Simulation summary

Q: What does HISS give for ordered Cd$_{2}$Sn$_{0.5}$Si$_{0.5}$O$_{4}$ in P2/m?
A: The hole mass (harmonic mean over directions) is 3.783 m_e, the shear modulus (Hill average) is 59.54 GPa, the Young's modulus (Hill average) is 160.5 GPa, the highest zone-centre vibration of the computed cell is 841.9 cm⁻¹, the Poisson's ratio (Hill average) is 0.348 and the longitudinal speed of sound in a polycrystal is 5.865 km/s.

Task: estimate the DFT (LDA) result for AlPtTa in F$\bar{4}$3m.
Answer: hole mass (harmonic mean over directions) 0.190 m_e

Q: What does TASK give for Cd4HgTe5 in R3m?
A: The hole mass (harmonic mean over directions) is 0.208 m_e.

Q: What does DFT-r2SCAN give for RbCs2P in Fm-3m?
A: The hole mass (harmonic mean over directions) is 0.979 m_e.

Task: estimate the DFT-r2SCAN result for LiSr$_{2}$O$_{2}$Br in R$\bar{3}$m (remark: doubtful).
Answer: hole mass (harmonic mean over directions) 3.631 m_e

Task: estimate the DFT (LDA) result for BiHgNaS$_{4}$ in I$\bar{4}$ (remark: doubtful).
Answer: hole mass (harmonic mean over directions) 1.569 m_e

Q: What does BLYP give for Y$_{2}$MgGeO$_{6}$ in R$\bar{3}$ (remark: doubtful)?
A: The hole mass (harmonic mean over directions) is 1.155 m_e.

Task: estimate the DFT-PBEsol result for MgCs$_{2}$I$_{3}$Cl in Immm (remark: doubtful).
Answer: hole mass (harmonic mean over directions) 3.759 m_e

Task: estimate the DFT-r2SCAN result for CdBeMg$_{2}$S$_{4}$ in R3m.
Answer: hole mass (harmonic mean over directions) 0.787 m_e

Task: estimate the DFT (LDA) result for ordered Sr$_{0.5}$Ca$_{0.5}$TiN$_{2}$ in P4mm.
Answer: hole mass (harmonic mean over directions) 0.312 m_e

Task: estimate the mTASK result for PbZrO$_{4}$ in Cmmm.
Answer: hole mass (harmonic mean over directions) 1.957 m_e

Task: estimate the r2SCAN+rVV10 result for Au$_{2}$CdF$_{8}$ in C2/m (remark: doubtful).
Answer: hole mass (harmonic mean over directions) 3.025 m_e

Q: What does MS0 give for OsTaLiSi in F$\bar{4}$3m?
A: The hole mass (harmonic mean over directions) is 0.483 m_e.

Q: What does TASK give for CuNa$_{2}$RbO$_{2}$ in I4mm (remark: doubtful)?
A: The hole mass (harmonic mean over directions) is 3.768 m_e.

Task: estimate the DFT-PBEsol result for KBaAs in P63/mmc.
Answer: hole mass (harmonic mean over directions) 0.183 m_e, shear modulus (Hill average) 16.97 GPa, Young's modulus (Hill average) 42.56 GPa, elastic constant C11 52.31 GPa and elastic constant C12 28.87 GPa

Task: estimate the DFT (LDA) result for H$_{2}$Pb$_{2}$Se$_{2}$BrCl in Cm.
Answer: hole mass (harmonic mean over directions) 0.791 m_e

Q: What does DFT-r2SCAN give for MgSiPAs in I212121?
A: The hole mass (harmonic mean over directions) is 0.318 m_e, the shear modulus (Hill average) is 35.35 GPa, the Young's modulus (Hill average) is 91.27 GPa, the Poisson's ratio (Hill average) is 0.291 and the longitudinal speed of sound in a polycrystal is 6.337 km/s.

Task: estimate the r2SCAN+rVV10 result for TiMnCu$_{2}$S$_{2}$Se$_{2}$ in Fmm2 (remark: not the ground state; doubtful).
Answer: hole mass (harmonic mean over directions) 0.585 m_e

Task: estimate the HLE17 result for Rb3CuI2 in Immm.
Answer: hole mass (harmonic mean over directions) 2.424 m_e

Q: What does DFT-HSE06 give for InCdCrF$_{6}$ in P312?
A: The hole mass (harmonic mean over directions) is 2.325 m_e, the shear modulus (Hill average) is 9.75 GPa, the Young's modulus (Hill average) is 26.49 GPa, the elastic constant C11 is 66.77 GPa, the elastic constant C12 is 44.88 GPa and the elastic constant C13 is 18.76 GPa.

Task: estimate the DFT-PBEsol result for PtNaPS$_{2}$O$_{2}$ in Ima2.
Answer: hole mass (harmonic mean over directions) 2.412 m_e, shear modulus (Hill average) 9.77 GPa, Young's modulus (Hill average) 25.39 GPa, highest zone-centre vibration of the computed cell 1008 cm⁻¹, Poisson's ratio (Hill average) 0.300 and longitudinal speed of sound in a polycrystal 3.029 km/s

Task: estimate the DFT-PBEsol result for RbAsTe$_{2}$ in R3m.
Answer: hole mass (harmonic mean over directions) 0.771 m_e, shear modulus (Hill average) 17.62 GPa, Young's modulus (Hill average) 44.67 GPa, elastic constant C11 54.42 GPa and elastic constant C12 19.93 GPa

Task: estimate the DFT (LDA) result for In3Al2P5 in I-4m2.
Answer: hole mass (harmonic mean over directions) 0.231 m_e

Q: What does DFT-PBEsol give for HgNa$_{2}$Cs$_{2}$Sb$_{2}$ in R$\bar{3}$m?
A: The hole mass (harmonic mean over directions) is 1.079 m_e, the elastic constant C11 is 19.19 GPa, the elastic constant C12 is 6.29 GPa, the elastic constant C13 is 7.95 GPa and the elastic constant C33 is 29.67 GPa.

Task: estimate the DFT-r2SCAN result for MgPb$_{3}$S$_{2}$Se$_{2}$ in R3m.
Answer: hole mass (harmonic mean over directions) 0.197 m_e

Q: What does optB88-vdW give for Pb4SnTe5 in I4/mmm?
A: The hole mass (harmonic mean over directions) is 0.113 m_e.

Task: estimate the DFT-PBEsol result for Zn$_{2}$CdBe$_{2}$Se$_{5}$ in R3m.
Answer: hole mass (harmonic mean over directions) 0.422 m_e

Q: What does DFT-r2SCAN give for La2Hf2O7 in C2/m (remark: doubtful)?
A: The hole mass (harmonic mean over directions) is 1.819 m_e.

Q: What does BEEF-vdW give for In3AsS2Se4 in Cm?
A: The hole mass (harmonic mean over directions) is 0.660 m_e.

Task: estimate the AK13 result for ScInSSe in R3m.
Answer: hole mass (harmonic mean over directions) 0.313 m_e

Task: estimate the HSE12s result for NaLiCu2S2 in Imm2.
Answer: hole mass (harmonic mean over directions) 0.398 m_e, highest zone-centre vibration of the computed cell 340.0 cm⁻¹ and energy of mixing from NaCuS and LiCuS in the P63/mmc structure 14.60 meV/atom

Task: estimate the PBEsol+SOC result for CaAl$_{2}$S$_{4}$ (calcium thioaluminate) in I422 (remark: doubtful).
Answer: hole mass (harmonic mean over directions) 1.086 m_e